Calculated properties

With DFT-r2SCAN, we obtain for SnNiCu2 (space group Amm2) an electronic DOS in a window of about ±0.2 eV centered on the Fermi energy of 0.409 states/eV per atom.